Simulation summary

Ga5P2Sb3 in Imm2, (100) surface, 4.1 Å film / r2SCAN-L (remark: doubtful: it includes the strain energy of another functional's geometry) / surface energy: 0.45 J/m2
Hf6In2N (hafnium indium nitride) in P-3m1, (0001) face, 10.2 Å thick film / DFT-HSE06 (remark: doubtful: it includes the strain energy of another functional's geometry) / surface energy: 1.84 J/m2
La2PtSi2 in C2/m, (010) surface, 8.6 Å film / DFT-r2SCAN (remark: doubtful: it includes the strain energy of another functional's geometry) / surface energy: 1.34 J/m2
CsBeF3 (cesium beryllium fluoride) in P2_12_12_1, (001) face, 6.5 Å thick film / DFT-HSE06 (remark: doubtful: it includes the strain energy of another functional's geometry) / surface energy: 0.11 J/m2
Nb2O3 (diniobium trioxide) in C2/c, (100) face, 8.2 Å thick film / DFT-HSE06 (remark: doubtful: it includes the strain energy of another functional's geometry) / surface energy: 1.21 J/m2
FePt2 intermetallic in I4/mmm, (101) face, 13.2 Å thick film / EAM (force field) / surface energy: 2.93 J/m2
RbLiTeCl6(11-20) in P312, 9.9 Å thick film / DFT-PBEsol / surface energy: 0.25 J/m2
SnS2 (stannic sulfide) in I-42d, (110) face, 8.1 Å thick film / MS0 / surface energy: 0.60 J/m2
KPtO6I in P312, (11-20) surface, 10.4 Å film / DFT-PBEsol / surface energy: 0.97 J/m2
ScAuCuGa intermetallic in F-43m, (110) face, 4.5 Å thick film / DFT-HSE06 (remark: doubtful: it includes the strain energy of another functional's geometry) / surface energy: 1.23 J/m2
MgCd2Zn2S5 (magnesium cadmium zinc sulfide) in Cm, (010) face, 7.9 Å thick film / DFT-HSE06 / surface energy: 0.44 J/m2
RuFeSi (ruthenium iron silicide) in Cmcm, (100) face, 7.6 Å thick film / rVV10+SOC (remark: doubtful: it includes the strain energy of another functional's geometry) / surface energy: 2.48 J/m2
C1b NiMnSb(110), 6.2 Å thick film / DFT (LDA) / surface energy: 1.74 J/m2
Cr2TaNbC4 (chromium tantalum niobium carbide) in R-3m, (11-20) face, 4.6 Å thick film / DFT-PBEsol / surface energy: 3.20 J/m2
Rb4KI5 (rubidium potassium iodide) in I4/mmm, (100) face, 10.2 Å thick film / MACE-MPA-0 (machine-learned potential) / surface energy: 0.18 J/m2
CsBH4 (cesium tetrahydroborate) in F-43m, (001) face, 10.8 Å thick film / DFT-PBEsol / surface energy: 0.09 J/m2